Simulation summary

IrSi (Pnma), interstitial S (Sᵢ) diffusion, path involves Si kick-out, forming S_Si by RPBE on rescaled r2SCAN geometries (remark: not checked against measurements) => diffusion barrier in the (100) plane without zero-point correction 1.64 eV, migration energy E_m within the (100) plane including r2SCAN ZPE 1.61 eV